crystal & space group & theory & real permittivity ε′ at 633 nm & imaginary dielectric function ε$_{2}$(633 nm) \\
\hline
UNi4Sn & F-43m & DFT (r2SCAN) & 11 & 23 \\
As$_{3}$La$_{8}$PSe$_{4}$ & R$\bar{3}$m & r²SCAN+rVV10 & 5.3 & 1.1 \\